Computed values

Cu2AgSbTe4 (C2/m) by MS0 (remark: doubtful: the cell and its end members may not have kept one structure) => excess enthalpy over a mechanical mixture of C2/m Ag₃SbTe₄ and C2/m Cu₃SbTe₄ 11.50 meV atom⁻¹